First-principles data

Within ωB97M-V//ωB97X-D3(BJ), gaseous SiMe(OSiMe3) (name: methyl(trimethylsiloxo)silicon) (remark: not checked against measurements) is found to have an adiabatic ionization energy of 7.56 eV.
Within r2SCAN+rVV10, the reaction Si-N + H2O → Si-OH + H-N of one molecule with one Si-N bond in hydrogenated amorphous silicon carbonitride (a-SiCN:H, 21 at.% H, Si46N32C26H28 cell) (at one 1.84 Å bond picked for a low transition state, with the attacked Si bonded to 1 N and 3 C, and the leaving N to 3 Si at angles of 84° and 132° to the bond, in the product) (remark: the glass is a bond-switching model) is found to have a Bader charge of the attacked Si of 2.89 e, a Bader charge of the leaving N of -1.95 e, a Bader charge of the molecule's O of -1.48 e and a Bader charge of the transferred H of 0.44 e.
Within GGA-PBEsol, interstitial H at the coincidence interface of Al-terminated θ-CuAl2(001) with TiN(001) (one solute per 0.72 nm² of interface, lattice-matched at 1:4 surface cells with a 0° twist, mismatch strain of 0.3% and 0.3% taken up by TiN) (remark: the same calculation in r2SCAN missed its lab check; an idealized interface, with no sites tried inside the TiN) is found to have a Rice-Wang change in the work of separation per solute atom (negative if embrittling) (solute on the TiN fracture surface) of 0.57 eV.
Within PW6B95-D3(BJ)//ωB97X-D3(BJ), the formation of RhH(Me-amd)Cl(CO)2 from Rh(Me-amd)(CO)2 and HCl by gas-phase oxidative addition (Me-amd: N,N'-dimethylacetamidinate) (remark: the same calculation in ωB97M-V missed its lab check on transition metals' reaction enthalpies; a species has a lower, rearranged form; the path may end in a higher isomer of the product) is found to have a reaction enthalpy at 298 K of -11.5 kJ/mol.
Within ωB97M-V//r2SCAN+rVV10 with a CCSD(T) cluster correction, the reaction O-Sn(NMe2)3* → O-SnH(NMe2)2* + MeN=CH2 (β-hydride elimination; following O-H* + Sn(NMe2)4 → O-Sn(NMe2)3* + HNMe2; the grafted Sn is bonded to one O of the surface) on alpha-cristobalite SiO2 (101) surface, single silanol coverage 4.9 /nm² (surface supercell of 1.63 nm²) (remark: not checked against measurements; other bonds change too) is found to have a reaction energy (to the separated products) of 1.39 eV, a reaction energy (to the adsorbed products, before desorption) of 0.46 eV and a desorption energy of the gaseous product of 0.94 eV.
The vacancy–Fe complex (VGa–FeGa) in gallium mononitride (charge -2, spin 3, about C1 symmetry, nucleus: Fe with 4 N at 1.84 to 2.00 Å, part of the defect and with the most spin) was studied in r2SCAN on HSE06 geometries (remark: transition-metal guests' couplings missed their lab check; the orbital term is left out, and may be large), where its isotropic ⁵⁷Fe hyperfine coupling a equals -7.78 MHz and its axial ⁵⁷Fe hyperfine coupling b (A∥ = a + 2b) equals -0.35 MHz.
Within rev-vdW-DF2, EtI adsorbed on Mo(110), with half a layer of O in threefold hollows (2×1) (coverage 0.89 × 10¹⁴ cm⁻², molecular state) is found to have a shortest bond from adsorbate I to surface Mo of 2.94 Å.
gaseous RuF2Cl⁺ (quintet, cation of: chlorodifluororuthenium) was studied in r2SCAN-D4//ωB97X-D3(BJ) (remark: the singlet is spin-contaminated, so the true gap may differ much; a ground state's spin is unsure), where its electronic energy of the singlet relative to the quintet equals 0.50 eV.
the gas-phase abstraction Ir(EtCp)(chd) + OH → Ir(cyclo[CH2CHCHCHCHCH])(EtCp) + H2O (chd: 1,3-cyclohexadiene) was studied in PBE0-D3(BJ)//ωB97X-D3(BJ) (remark: the same calculation in ωB97M-V missed its lab check on transition metals' reaction enthalpies), where its reaction enthalpy at 298 K equals -116.8 kJ/mol.
Within r2SCAN+rVV10//rev-vdW-DF2, TaF5 (C2/m) (remark: not checked against measurements; has imaginary modes) is found to have a formation energy of -3.49 eV per atom. Measurements on it find a formation enthalpy of -1902 kJ/mol (298 K).
the gas-phase dissociative electron attachment e⁻ + MoCl2(OEt) → MoCl2⁻ + OEt was studied in ωB97M-V//ωB97X-D3(BJ) (remark: not checked against measurements; a structure keeps a stray imaginary mode), where its thermochemical threshold energy at 0 K equals 1.45 eV.
Within rev-vdW-DF2, the band of the N-C stretch of CH3 bonded to N (mixed with the C-C stretch of CH3 bonded to C; skeletal bend at Si bonded to four N; the lower in wavenumber of 2 such; one mode per cell) at the reacting site after the step Hf(NEtMe)4 → Hf(NEtMe)3* + NEtMe* on pristine β-Si3N4(0001) (simulation cell of 1.5 nm²) (remark: the product may have lower forms) is found to have a mean length of the stretching bonds of 1.500 Å.
Within r2SCAN+rVV10//rev-vdW-DF2, CH2N* → CH2* + N* on Ru(0001) (remark: the same calculation in rev-vdW-DF2 missed its lab check) is found to have an activation barrier from the adsorbed reactant of 1.47 eV.
Within HSE, a Ga dangling bond back-bonded to three N atoms near the interface of SiO2 on the polar faces of GaN (at a depth of 0.7 Å in GaN, measured from interface 1 between its Ga face (0001) and SiO2) (remark: one site in one model; one charge is only metastable; this method failed its lab check on Si and SiC) is found to have a transition level above valence band of GaN (0/-1) of 3.76 eV.
A C atom (bonded to H and 2 C; one of 5 alike) of intact adsorbed benzene on clean (0001) face of Al2O3 in the alpha phase (surface concentration Γ = 0.73 nm⁻²) was studied in r2SCAN ΔSCF on r2SCAN+rVV10 geometries (remark: not checked against measurements), where its core-level C 1s binding-energy shift (relative to C bonded to H and 2 C in gaseous C6H6) equals 0.08 eV, its initial-state part of the C 1s shift (relative to C bonded to H and 2 C in gaseous C6H6) equals 1.05 eV and its final-state (screening) part of the C 1s shift (relative to C bonded to H and 2 C in gaseous C6H6) equals -0.97 eV.
B in an interstitial position (B_i) in 4H-carborundum (4H polytype, charge 0, spin 1/2, about Cs symmetry, nucleus: B with 1 C at 1.39 Å and 2 Si at 1.87 to 1.90 Å, part of the defect, 1.39 Å from the atom with the most spin) was studied in PBEsol on HSE06 geometries (remark: this charge is never the stable one), where its isotropic ¹¹B hyperfine coupling a equals -12.3 MHz, its axial ¹¹B hyperfine coupling b (A∥ = a + 2b) equals 7.15 MHz, its quadrupole coupling eQVzz/h of ¹¹B equals 5.02 MHz and its net spin on the atom (in its Voronoi cell) equals 0.079 electrons.
Within r2SCAN on HSE06 geometries, a P interstitial (P_i) in gallium monophosphide (charge 0, spin 1/2, about Cs symmetry, nucleus: Ga with 4 P at 2.33 to 2.41 Å, 2.78 Å from the atom with the most spin, mean of 2 alike) (remark: the isotropic part lacks core polarization; in a test radical the isotropic part was over 25% off the all-electron value) is found to have an isotropic ⁶⁹Ga hyperfine coupling a of 18.7 MHz and an axial ⁶⁹Ga hyperfine coupling b (A∥ = a + 2b) of -3.14 MHz.
the F-for-O substitution in amorphous In-Zn oxide with 1 In to every 3 Zn (E_F = E_C, relative to ½F2 and ½O2, O site bonded in the pristine host to Zn at 1.97, 1.99 and 2.06 Å and In at 2.22 Å) was studied in HSE06 (relaxed in HSE06) (remark: a learned potential made the glass; not checked against measurements; one site in one model), where its formation energy (charge +1) equals -1.00 eV and its formation energy (charge -1) equals 2.58 eV.
Within r²SCAN, the Si_Hf defect in a W(110)/monoclinic HfO2(010)/W(110) capacitor (O excess of 5.6 nm⁻²) (z = 2.0 Å from the electrode's outer plane, interface 1, 6 O coordination, 9.4×10¹³ cm⁻²) (remark: one site in one model; includes another atom's leaving its site; includes a wider rearrangement of the stack; another form of the defect shifts it differently; only its sign was checked against measurements) is found to have a shift of the electron barrier (positive if the effective work function rises) of 0.28 eV.
the layered hexagonal polymorph of Al0.67Sc0.33N (kept unbuckled) containing 2.08% calcium in its cation sublattice and 2.08% oxygen in its anion sublattice (no applied stress, one SQS realization with cell contents Al31Sc16CaN47O) was studied in GGA-PBEsol (remark: not checked against measurements), where its lattice constant a equals 3.446 Å and its lattice constant c equals 4.285 Å.
Within ωB97X-D3(BJ), gaseous BF2I⁺ (doublet, cation of: difluoroiodoborane) is found to have a Hirshfeld charge on the B atom of 0.43 e, a Hirshfeld charge on each F atom of -0.06 e, a Hirshfeld charge on the I atom of 0.69 e, a Hirshfeld spin population on the B atom of 0.02, a Hirshfeld spin population on each F atom of 0.01 and a Hirshfeld spin population on the I atom of 0.97.
Within one-shot HSE06 on r2SCAN+rVV10 orbitals and geometries, a freestanding (-111)-oriented monoclinic Hf0.5Zr0.5O2 (P21/c) thin film with a thickness of 6 cation layers (Hf and Zr in alternate planes, bare, doped with 2 Y for Hf and 1 O vacancy per 44 Å² cell, dopants in the second cation layer) (remark: not checked against measurements; includes a move of the O vacancy to the surface; the k-mesh can miss a band edge) is found to have an ionisation energy (face near the dopants) of 6.79 eV, an ionisation energy (far face) of 7.57 eV, an electron affinity (face near the dopants) of 1.69 eV, an electron affinity (far face) of 2.47 eV and a computed band gap (counting any surface states) of 5.09 eV.
Within r²SCAN, F in an interstitial position (F_i) in hafnium(IV) silicate (I41/amd, no. 141) is found to have a Bader charge of the F atom (defect charge +1) of -0.89 e and a Bader charge of the F atom (defect charge -1) of -0.92 e.
Within HSE06 (relaxed in HSE06), N on O's site in amorphous In-Ga oxide (In:Ga = 3:1) (at an O site originally bonded to Ga at 1.84 Å, Ga at 1.88 Å, In at 2.18 Å) (remark: a learned potential made the glass; not checked against measurements, and a related check on crystals missed; the RPA puts such levels lower in energy; one site in one model) is found to have a transition level below conduction band (+1/-1) of 0.47 eV.
polar orthorhombic (Pca21) Hf0.5Zr0.5O2 with Ti on 12.5% of the cation sites (stress-free, one quasi-random Hf14Zr14Ti4O64 cell) was studied in r2SCAN+rVV10, where its mean Bader charge of Ti equals 2.36 e, its mean Bader charge of Hf equals 2.73 e, its mean Bader charge of Zr equals 2.69 e and its mean Bader charge of O equals -1.33 e.
An O atom (bonded to 2 Ga and 1 Zn; 3.20 Å from the defect) at an O vacancy (charge +2; the missing O was bonded to 2 Ga and 1 Zn; nearest metals Ga at 1.9 Å, Ga at 2.0 Å, Zn at 2.2 Å, Zn at 3.1 Å and Ga at 3.2 Å) in amorphous gallium zinc oxide with an atomic Ga:Zn ratio of 1:1 was studied in HSE06 on r2SCAN geometries (remark: such values missed their lab check; a learned potential made the glass), where its quadrupole coupling C_Q of ¹⁷O equals 5.40 MHz.
Within PBEsol on rescaled r2SCAN geometries (VASP), substitutional Te on the As site at the (111) extrinsic stacking fault in gallium monoarsenide (F-43m, no. 216) (+1 charge state, referenced to the corresponding bulk site on the energetically favored side of the polar fault) (remark: not checked against measurements; uncertain by about 0.005 eV from the potential step across the fault) is found to have a site energy (1.2 Å from the fault's middle towards the cation face, in cubic stacking) of -0.017 eV and a site energy (2.0 Å from the fault's middle towards the anion face, in hexagonal stacking) of -0.033 eV.
Within r2SCAN with semicore states, a Zn atom (bonded to 4 O at 1.92 to 2.15 Å) in amorphous indium gallium zinc oxide with an atomic ratio of In:Ga:Zn = 1:1:2 (quenched sample no. 6, free of defects) (remark: such values missed their lab check; a learned potential made the glass) is found to have a quadrupole coupling C_Q of ⁶⁷Zn of -24.3 MHz.
Within GGA-PBEsol, aluminum-doped HfO2 in the polar Pca2_1 phase, Al on 6.25% of cation sites with compensating V_O on 1.56% of O sites ((111) film, -2% biaxial strain, one Hf30Al2O63 SQS) (remark: not checked against measurements; the polar phase is strongly distorted) is found to have a lattice constant a of 5.197 Å, a lattice constant b of 5.004 Å and a lattice constant c of 5.022 Å.
Within ωB97M-V//PBE0-D3(BJ), gaseous Ag(mmp) (mmp: 1-methoxy-2-methyl-2-propoxo) is found to have a ground-state spin multiplicity of 1.
the Ca–Hg pair (neutral atoms, isolated) (lowest-energy electronic state found) was studied in scalar-relativistic r2SCAN, where its energy of the next electron configuration found above the lowest (2.8 Å apart) equals 0.45 eV, its energy of the next electron configuration found above the lowest (3 Å apart) equals 0.64 eV and its energy of the next electron configuration found above the lowest (3.25 Å apart) equals 0.84 eV.
An O atom (neighbours In at 2.09 Å (which has 5 O), In at 2.11 Å (5 O), In at 2.15 Å (5 O); 1.93 Å from the defect) at an O vacancy (charge +2; the missing O was bonded to 4 In; nearest metals In at 2.1 Å, In at 2.4 Å, In at 2.5 Å, In at 2.6 Å and Zn at 3.7 Å) in amorphous indium gallium zinc oxide with an atomic ratio of In:Ga:Zn = 5:1:3 (broadening of 1 eV, energy axis shifted so the ZnO peak matches experiment) was studied in r2SCAN with a full core hole (remark: such values missed their lab check; a learned potential made the glass), where its onset of the O K-edge absorption (where the cross-section reaches 0.25 Mb) equals 531.08 eV, its centroid of the O K-edge absorption (over 528 to 548 eV) equals 538.21 eV, its peak energy of the O K-edge absorption (1st of 3 peaks) equals 532.7 eV, its peak energy of the O K-edge absorption (2nd of 3 peaks) equals 536.3 eV and its peak energy of the O K-edge absorption (3rd of 3 peaks) equals 540.7 eV.